Computed values

Q: What does r2SCAN on r2SCAN+rVV10 geometries give for an O atom (in CH2O2; bonded to H and C; donating an H bond to O) of reacted HCOOH (turned into C2H5O2 (with CH3 from the slab, on Si)) on amorphous SiO2 with 2.1 OSiMe3 and 2.1 OH per nm² (coverage 0.69 × 10¹⁴ cm⁻²) (remark: one small patch, and a learned potential made the glass; the surface is metastable, as it has a lower form; other products may be lower)?
A: The atoms-in-molecules (AIM) charge on O in the ground state is -1.19 e, the Q<sub>Bader</sub> of O (final state, incl. core-hole charge) is -0.73 e and the change in adsorbate Bader electron population from the ground state to the core-hole state (overestimates electron transfer) is 0.33.

Task: estimate the PBE0-D3(BJ)//ωB97X-D3(BJ) result for gaseous LaCp2⁻ (singlet, anion of: bis(cyclopentadienyl)lanthanum) (remark: a ground state's spin is unsure).
Answer: ΔE(singlet → triplet) excluding zero-point energy 0.02 eV

Task: estimate the LAK on r2SCAN geometries result for an O atom (bonded to 2 In and 1 Zn; 3.83 Å from the defect) at interstitial H (charge +1; as a hydroxyl; nearest metals Zn at 2.3 Å, In at 2.4 Å, In at 2.5 Å, Zn at 2.6 Å and In at 3.0 Å) in amorphous In-Ga-Zn-O (In:Ga:Zn = 5:1:6) (remark: such values missed their lab check; a learned potential made the glass).
Answer: ¹⁷O quadrupole coupling C_Q (eQV_zz/h) 4.78 MHz

Q: What does r2SCAN give for an O atom (bonded to 2 In and 2 Zn; 3.62 Å from the defect) at an O vacancy (charge +2; the missing O was bonded to 3 In and 2 Zn; nearest metals In at 2.5 Å, In at 2.5 Å, Zn at 2.5 Å, In at 2.6 Å and Zn at 2.7 Å) in amorphous In-Zn oxide (In:Zn = 1:5) (remark: such values missed their lab check; a learned potential made the glass; the sign means little, as η is near 1)?
A: The ¹⁷O quadrupole coupling C_Q (eQV_zz/h) is 2.87 MHz and the EFG tensor asymmetry is 0.93.